Computed values

InBiRb₂F₆ (space group C2/m, #12) | DFT-r2SCAN | net moment: 0.0 μB/atom
NiSr₂SiO₅ (space group P4/mmm, #123) | DFT-r2SCAN | volume: 11 Å³/atom
TaLaON₂ (space group I2₁2₁2₁, #24) | r2SCAN+rVV10 | net moment: 0.0 μB/atom
rock salt LiH | DFT-r2SCAN | density: 0.82 g/cm³ | energy above competing phases: -126 meV/atom | cohesive energy: 2.42 eV/atom; vs experiment: density 0.78 g/cm³ (relative density), cohesive energy 112.1 kcal/mol
HgTlLiSe₂ (space group P4₂/mmc, #131) | r2SCAN+rVV10 | density: 7.61 g/cm³ | cohesive energy: 2.66 eV/atom
AgSO4 (space group Ibam) | DFT-r2SCAN | net moment: 0.0 μB/atom
RuP4 (space group P21/c) | r2SCAN+rVV10 | density: 4.78 g/cm³ | energy above competing phases: 8 meV/atom | cohesive energy: 4.71 eV/atom; vs experiment: RuP4 (r (CdP4 type), P21/c): density 4.86 g/cm³ (298 K, X-ray density)
Sr3Pt17Au5 (space group R3m) | DFT-r2SCAN | volume: 19 Å³/atom
RbBa2IO6 (space group Fm-3m) | AFQMC on the volume (against r2SCAN) | correction by AFQMC to the volume: -1.9 %
Ce4BiO4Cl (space group Cmmm) | r2SCAN+rVV10 | volume: 21 Å³/atom
ZrB₆ (space group Pm3̄m, #221) | DFT-r2SCAN | shear modulus: 75 GPa | Young's modulus: 196 GPa
ZnBiO₂I (space group P4mm, #99) | r2SCAN+rVV10 | volume: 20 Å³/atom